Simulation summary

Task: estimate the DFT (PBEsol) result for CaPt2ZnGe [P4/nmm].
Answer: lowest optical phonon at the zone centre (negative if imaginary) 49.17 cm⁻¹